- Ca$_3$Cd$_8$ (space group Im$\bar{3}$m): MACE-MPA-0 (machine-learned potential) (remark: without LO-TO splitting) highest-frequency Γ mode without LO–TO splitting 156 cm⁻¹
- ZnIn5 (space group R32), +1% biaxial strain in the (0001) plane, other dimensions held: DFT (r2SCAN) DOS within ~0.2 eV of E$_F$ 0.442 states/eV per atom, mean in-plane stress (negative in compression) 0.883 GPa